First-principles data

Formula & Symmetry & Theory & Cell volume per atom [Å³ per atom] \\
\hline
AuRh2Se4 & Fd-3m & DFT-r2SCAN & 20.9 \\
WPd9Cu2 & P4/mmm & DFT-r2SCAN & 14.4 \\
TiMnLaSrO$_{6}$ & P1 & r2SCAN+U & 12.1 \\
Ga$_{6}$Zn$_{5}$ & C2/m & DFT-r2SCAN & 17.4 \\
In$_{2}$RhHf$_{6}$ & P$\bar{6}$2m & DFT-r2SCAN & 21.2 \\
AgK$_{2}$PSe$_{4}$ & Fddd & r2SCAN+rVV10 & 28.7 \\
Ga$_{5}$Ru$_{6}$Ge & Cmmm & DFT-r2SCAN & 13.5 \\
ZnIr$_{2}$Sr$_{2}$ & Immm & DFT-r2SCAN & 22.8 \\
Pt$_{3}$Fe$_{2}$Mo & P4/mmm & DFT-r2SCAN & 14.3 \\
Zr$_{5}$Si$_{2}$Bi & I4/mcm & DFT-r2SCAN & 20.7 \\
SrTeS3 & P21/m & r2SCAN+rVV10 & 25.1 \\
In$_{6}$Mg$_{2}$Sr & Immm & DFT-r2SCAN & 27.6 \\